Calculated properties

[r2SCAN] Sb at the Σ3 (111)[1-10] symmetric tilt grain boundary in bcc Mo, one solute atom per 0.69 nm² (remark: only its sign was checked against measurements): ΔW_sep per solute atom (Rice-Wang), as-cleaved solute site, negative for embrittlement = -1.86 eV, areal change in separation energy caused by the solute, with no solute rearrangement to other sites on the fracture surface = -0.43 J/m2
[PBEsol ΔSCF on HSE06 geometries] all-amorphous Al2O3-on-SiO2 stack, O atom (bonded to 2 Si at 1.60 to 1.61 Å with an angle of 150°; 2.4 Å from the defect's centre; 6.4 Å into the amorphous SiO2 from the other interface) at an O vacancy (charge 0; 5.9 Å into the amorphous SiO2 from the interface) in a stack (remark: atoms' shifts narrowly missed their lab check; one small model of the interface): O 1s binding energy shift with respect to the same atom without the defect = -0.25 eV, initial-state term of ΔEB(O 1s) relative to the same atom in the defect-free model = 0.04 eV, contribution of final-state screening to the oxygen 1s XPS shift compared with the same atom without the defect = -0.29 eV
[PBEsol] bare m-HfO2(-111), band of the rock of CH3 bonded to Si (the 2nd highest in wavenumber of 3 such; one mode per cell) at the reacting site after the step SiMe2(NMe2)2 → SiMe2(NMe2)* + NMe2*, simulation cell of 1.3 nm² (remark: not checked against measurements; the product may have lower forms; rough, from few k-points): sum of the two in-plane components of the infrared intensity per cell = 11 km/mol
[a mean-field microkinetic model on optB88-vdW//rev-vdW-DF2 (worse than guessing on published processes)] thermal ALD of ZrAl3 on Al-terminated D023-ZrAl3(110) from ZrCpCl3, then Al(N(CH3)2)3, then H2, doses: 10 Pa for 2 s then 100 Pa for 10 s then 100 Pa for 10 s, with 5 s purges (remark: this model missed its lab check; the model has no sink for the precursor's carbon, so any that stays limits growth; saturation is unsure, as dense layers rebuild the surface; no growth of ZrAl3, with solid ZrC favoured; that may be false, as this functional puts deposition too far uphill; not yet steady): net Al GPC at 200 °C = -0.011 atoms/nm², net Zr GPC at 200 °C = 0.00 atoms/nm²